{"compound": "rhombohedral LaGaO3", "space_group": "R-3c", "method": "r2SCAN", "combined compliance S11 + S12 (0 K) [1/TPa]": 2.59, "S13 at 0 K [1/TPa]": -0.82, "S33 at 0 K [1/TPa]": 3.60}
{"compound": "CrFeP", "space_group": "Pnma", "method": "r2SCAN", "S11 at 0 K [1/TPa]": 3.46, "S22 at 0 K [1/TPa]": 3.10, "S33 at 0 K [1/TPa]": 2.73, "S12 at 0 K [1/TPa]": -0.71, "S13 at 0 K [1/TPa]": -0.51, "S23 at 0 K [1/TPa]": -0.60}